1. Zr3CuPtNiAl3 in P-6, #174: MACE-MPA-0 (machine-learned potential) lowest zone-centre optic mode frequency (negative when imaginary) 101.5 1/cm